Calculated properties

Calculations on silver indium bromide (AgInBr4) (space group P21/c, #14) with DFT-PBEsol yield an electron effective mass of 0.95 m_0.